DFT results

1. reaction of InClI<sub>2</sub> with HI to form InI<sub>3</sub> and HCl in the gas phase: ωB97X-D3(BJ) In-Cl distance (reacting bond in the first reactant) 2.30 Å, In-Cl Mayer bond order (reacting bond in the first reactant) 1.03, Hirshfeld charge on the In in the first reactant 0.50 e, H-I distance (reacting bond in the second reactant) 1.61 Å, H-I Mayer bond order (reacting bond in the second reactant) 0.99
2. the product complex of the gas-phase ligand exchange In(C2H5)Cl2 + Zn(C2H5)2 → In(C2H5)2Cl + Zn(C2H5)Cl, singlet: ωB97X-D3(BJ) In-Cl distance (bond that the reaction breaks) 2.57 Å, In-Cl Mayer bond order (bond that the reaction breaks) 0.41, Zn-C distance (bond that the reaction breaks) 4.83 Å, Zn-C Mayer bond order (bond that the reaction breaks) 0.00, In-C distance (bond that the reaction forms) 2.13 Å, In-C Mayer bond order (bond that the reaction forms) 1.03